- orthorhombic lanthanum indate in #62, substitutional Mg impurity at the La site: r²SCAN with HSE06 band edges FWHM at 300 K of the luminescence from electron capture by a centre of charge 0 0.66 eV
- akimotoite (magnesium metasilicate), substitutional P impurity at the Si site: r²SCAN with HSE06 band edges luminescence band width at 300 K for capture of a hole by the defect with charge -1 0.93 eV